KNa2CrO4 (space group I-42m), (100) surface, 5.7 Å film by HSE06 -> conduction band minimum below the vacuum level 2.66 eV
HOSeY (010) (space group P21/m, monoclinic), t_film = 5.9 Å by r2SCAN -> ionization energy 4.94 eV
NiRh2S4 (space group I41/amd, tetragonal), P-for-S substitution (P_S), 1 of 16 replaced by HSE06 (remark: doubtful: it includes the strain energy of another functional's geometry) -> ΔE_sub 0.43 eV
Si2S3 (space group R-3) by GW (G0W0 from HSE06) -> calculated Eg 1.51 eV
Cd5S3Se3Zn (space group Cm, monoclinic) by r2SCAN -> unit cell dimension a 21.77 Å, lattice constant b 4.186 Å, lattice parameter c 6.854 Å
ZrTi5N (space group Cm) by PBEsol -> E_f -0.58 eV/atom
BaGa2MgZn (space group I-4m2, tetragonal) by LDA -> electronic density of states near the Fermi level (within about 0.4 eV) 0.481 states/eV per atom
CaCu2Si (space group P63/mmc), Ag substituting for Cu, 1 in 16 by r2SCAN+D3(BJ) (remark: doubtful) -> electronic density of states near the Fermi level (within about 0.4 eV) 0.312 states/eV per atom
F3KMn, (100) thin film, ca. 9 Å thick by HSE06 (remark: not the ground state) -> calculated Eg 3.70 eV
AlGaInP3 (space group Cm, monoclinic) by PBEsol -> hole conductivity effective mass (directional harmonic mean) 0.264 mₑ, enthalpy of mixing ΔH_mix from the C2/m end members InGa2P3 and InAl2P3 -1.995 meV/atom
Ba2VS4 (space group I4/mmm) by MACE-MPA-0 (machine-learned potential) -> bulk modulus 58 GPa
Br2O2Pb4S (space group C2/m, monoclinic) by PBEsol (remark: without LO-TO splitting) -> highest phonon wavenumber at q = 0 (without LO–TO splitting) 429 cm-1
Al2Sn2Sr3 (100) (space group Immm, orthorhombic), t_film = 4.5 Å by r2SCAN -> surface energy per unit area 0.80 J/m^2
As2CrCuSr (100) (space group I-4m2, tetragonal), t_film = 6.0 Å by HSE06 -> work function 3.68 eV
Br6NaRb2Rh, (10-10) thin film, film thickness ~13 Å, plane indexed on the ordered lattice, Cs replacing the outermost Rb atoms by PBEsol -> calculated Eg 1.57 eV
CdHgSeTe (space group P3m1, trigonal) by r2SCAN0 -> calculated largest gap near EF 0.923 eV, calculated energy of the lowest unoccupied state relative to the highest occupied state 0.923 eV
Au3BiInSb (100) (space group P21/m, monoclinic), t_film = 14.8 Å by HSE06 -> calculated Eg 0.00 eV
Al4Ga3In3P6Sb4 (space group Cm, monoclinic) by PET-OMat-S (machine-learned potential) -> atomic volume 26.0 Å3/atom
CoMo2NiSi2 (space group R3m, rhombohedral), Sn-for-Si substitution (Sn_Si) (4-fold site), 1 of 8 replaced by r2SCAN -> electronic density of states near the Fermi level (within about 0.4 eV) 0.895 states/eV per atom
BiO6ScSr2 (11-20) (space group R-3, rhombohedral), t_film = 11.6 Å by HSE06 -> mean NN distance 2.111 Å, slab thickness d between the centres of the outermost atoms 10.94 Å, shortest interatomic distance d_min 1.885 Å
CrF6Ta (space group P4/mmm, tetragonal) by vdW-DF2 -> electronic density of states near the Fermi level (within about 0.4 eV) 0.482 states/eV per atom, spin polarization near the Fermi level -0.87 %, highest spin magnetic moment among all atomic sites 3.197 μB
O6Pt2Sn (space group C2/m, monoclinic), atomically thin sheet, 2-layer by rVV10 -> energy of cleavage 0.52 J/m^2
HfTe10Ti4 (space group P-3m1, trigonal), neutral Ti on the Te site (Ti_Te) (site 4 of 5), supercell size: 45 atoms, reference: pure elements by r2SCAN+D3(BJ)-ATM (remark: doubtful: it includes the strain energy of another functional's geometry) -> ΔEf 3.47 eV
AuGaSe2 (101) (space group I-42m, tetragonal), t_film = 5.1 Å by WC -> ionization energy 5.72 eV